DFT results

With transition-state theory on optB88-vdW//r2SCAN+rVV10, we obtain for the reaction C3H7O* → C3H6O + H* at a full inhibitor layer of isopropanol (bound by iPrOH → C3H7O* + ½ H2; 4.0 per nm²) on bare W(110) (1.48 nm² cell) (remark: r2SCAN+rVV10 missed its lab check on layers' densities and losses; the loss may only thin the layer; with estimated vibrations) a base-10 logarithm of the per-site net rate in s⁻¹ at 150 °C, assuming no competing reactions of -1.2, a base-10 logarithm of the per-site net rate in s⁻¹ at 250 °C, assuming no competing reactions of 2.2, a base-10 logarithm of the per-site net rate in s⁻¹ at 350 °C, assuming no competing reactions of 4.5 and a base-10 logarithm of the per-site net rate in s⁻¹ at 450 °C, assuming no competing reactions of 5.9. Calculations on the reaction C6H4N3* + H2O → benzotriazole + OH* at a full inhibitor layer of benzotriazole (bound by benzotriazole + OH* → C6H4N3* + H2O; 4.2 per nm²) on amorphous HfO2 surface with an OH density of 6.7 nm⁻² (A = 1.19 nm², P = 10 Pa) with transition-state theory on ωB97M-V//r2SCAN+rVV10 (remark: r2SCAN+rVV10 missed its lab check on layers' densities and losses; one patch of a glass that a learned potential made) yield an Arrhenius activation energy referenced to the adsorbed state at 250 °C of 0.35 eV, a base-10 logarithm of the unimolecular rate constant from the adsorbed state in s⁻¹ at 250 °C of 9.0, a log10 of the reverse rate constant in s⁻¹ at 250 °C of 12.5, an Ea for desorption of the gaseous product (Arrhenius, 250 °C) of 0.96 eV, a log10 k_des (k_des in s⁻¹) for the gaseous product at 250 °C of 9.4 and a log10 of the probability of reaction per gas-surface collision at 250 °C of -1.3.